a-InGaZnO4 cooled at a rate of 3 × 10¹² K/s, Ga atom (bonded to 4 O at 1.82 to 1.94 Å), melt-quench model no. 1, without defects by r²SCAN with semicore states (remark: such values missed their lab check; a learned potential made the glass) -> ⁷¹Ga NMR quadrupolar coupling parameter C_Q 21.2 MHz
amorphous indium gallium zinc oxide with an atomic ratio of In:Ga:Zn = 1:3:2, Ga atom (bonded to 4 O at 1.83 to 1.87 Å) (the higher in coupling of 2 such), melt-quench model no. 5, without defects by r2SCAN (remark: such values missed their lab check; a learned potential made the glass) -> ⁷¹Ga NMR quadrupolar coupling parameter C_Q 16.2 MHz, η (EFG) 0.35
non-crystalline Ga2O3, Ga atom (bonded to 5 O at 1.85 to 1.97 Å), melt-quench model no. 2, without defects by HSE06 on r²SCAN geometries (remark: such values missed their lab check; a learned potential made the glass) -> ⁷¹Ga NMR quadrupolar coupling parameter C_Q -5.6 MHz
amorphous indium gallium zinc oxide with an atomic ratio of In:Ga:Zn = 2:1:1, Ga atom (bonded to 5 O at 1.85 to 2.02 Å), melt-quench model no. 2, without defects by HSE06 on r²SCAN geometries (remark: such values missed their lab check; a learned potential made the glass) -> ⁷¹Ga NMR quadrupolar coupling parameter C_Q 7.8 MHz
amorphous indium gallium zinc oxide with an atomic ratio of In:Ga:Zn = 1:3:6, Ga atom (bonded to 4 O; 3.94 Å from the defect) at an O vacancy holding two H (charge 0; as two H on metals; the missing O was bonded to 1 Ga and 3 Zn; nearest metals Ga at 1.9 Å, Zn at 2.0 Å, Zn at 2.0 Å, Zn at 2.3 Å and Ga at 3.4 Å) by HSE06 on r²SCAN geometries (remark: such values missed their lab check; a learned potential made the glass) -> ⁷¹Ga NMR quadrupolar coupling parameter C_Q 18.2 MHz
amorphous In-Ga-Zn oxide (In:Ga:Zn = 2:2:1), Ga atom (bonded to 5 O at 1.82 to 2.02 Å), defect-free, quenched sample 5 by r²SCAN with semicore states (remark: such values missed their lab check; a learned potential made the glass) -> ⁷¹Ga NMR quadrupolar coupling parameter C_Q -9.5 MHz
amorphous indium gallium zinc oxide with an atomic ratio of In:Ga:Zn = 1:2:1, Ga atom (bonded to 4 O at 1.81 to 1.90 Å), melt-quench model no. 2, without defects by LAK on r²SCAN geometries (remark: such values missed their lab check; a learned potential made the glass) -> ⁷¹Ga NMR quadrupolar coupling parameter C_Q 17.8 MHz
amorphous oxide of In and Ga in the atomic ratio 1:5, Ga atom (bonded to 4 O; 3.26 Å from the defect) at an O vacancy holding one H (charge -1; as H on metal; the missing O was bonded to 1 In and 3 Ga; nearest metals Ga at 1.5 Å, Ga at 2.1 Å, Ga at 2.1 Å, In at 2.3 Å and In at 3.5 Å) by LAK on r²SCAN geometries (remark: such values missed their lab check; a learned potential made the glass; metals trap two of the electrons, and in HSE06 such forms are almost never as stable as charge +1) -> ⁷¹Ga NMR quadrupolar coupling parameter C_Q 20.8 MHz